[DFT (r2SCAN)] Ti4FeRu3 (Pmmm): elastic constant C11 = 411 GPa, elastic constant C12 = 106 GPa, elastic constant C13 = 104 GPa, elastic constant C22 = 354 GPa, elastic constant C23 = 175 GPa, elastic constant C33 = 350 GPa
[r²SCAN+rVV10] ordered BaSe0.25S0.75 (Cmmm): hole eff. mass (a direction) = 0.85 m_e, mh* along c = 0.91 m_e, hole effective mass along the b axis = 1.0 m_e
[DFT (r2SCAN)] BaLa2TiN4 (Cmcm): ΔE(VB1–VB2) = 0.00 eV
[DFT (r2SCAN)] MgRh2Ga4 (P42/mnm): zz component of the Ga electric-field-gradient tensor in its principal axis system = -12.6 ×10²¹ V/m², asymmetry parameter η of the Ga EFG tensor = 0.39, magnitude of the Ga quadrupole coupling constant = 51.9 MHz, highest Ga NQR frequency = 26.6 MHz
[r²SCAN+rVV10] Ag3In2GaSe6 (C2): hole effective mass along the b axis = 0.35 m_e, m* of holes at 17° from the a-axis = 0.84 m_e, hole effective mass at 17° from the c* axis = 0.85 m_e
[hybrid DFT (HSE06)] K3TcH8 (I-42m): theoretical minimum direct energy gap = 3.76 eV, bandgap calculated with spin–orbit coupling (SOC) = 3.61 eV
[DFT (r2SCAN)] FeIr5In4 (P4/mmm): Fe 3d PDOS per atom integrated over occupied states = 6.4, band center ε_3d − EF of occupied Fe states = -4.03 eV, Ir 5d PDOS per atom integrated over occupied states = 8.2, band center ε_5d − EF of occupied Ir states = -2.63 eV, In 5s PDOS per atom integrated over occupied states = 1.0, band center ε_5s − EF of occupied In states = -7.12 eV
[DFT (r2SCAN)] LaCoSn (C2/m): elastic constant C11 = 99.8 GPa, elastic constant C12 = 49.7 GPa, elastic constant C13 = 13.5 GPa, elastic constant C22 = 121 GPa, elastic constant C23 = 55.2 GPa, elastic constant C33 = 81.4 GPa
[r²SCAN+U] In2VO5 (Pna2_1): mh* along c = 3.5 m_e, hole eff. mass (a direction) = 4.3 m_e, hole effective mass along the b axis = 23 m_e
[r²SCAN+rVV10] H2BOF3 (P21/c): ΔEf = -2.3 eV atom⁻¹
[r²SCAN+U] BiMnIrO6 (P4_2nm): net magnetic moment μ = 0.0 Bohr magnetons per atom
[DFT (r2SCAN)] B2 ZrRh: λ at the reflectance dip = 480 nm, dip reflectance = 32 %
[r²SCAN+rVV10] BaZnInBi2 (C2/m): closest Zn–Zn contact distance = 2.56 Å, shortest Zn–Bi distance = 2.86 Å, shortest In–Bi distance = 3.03 Å, shortest Ba–Bi distance = 3.57 Å
[r²SCAN+U] ZnNiGeO4 (P4122): shortest Ge–O distance = 1.78 Å, shortest Ni–O distance = 2.06 Å, shortest Zn–O distance = 2.09 Å
[DFT (r2SCAN)] Cr4RhPd (F-43m): V/N = 14 Å³ per atom
[DFT (r2SCAN)] orthorhombic-I zirconium dioxide (Pbca): elastic constant C11 = 373 GPa, elastic constant C12 = 131 GPa, elastic constant C13 = 133 GPa, elastic constant C22 = 367 GPa, elastic constant C23 = 168 GPa, elastic constant C33 = 432 GPa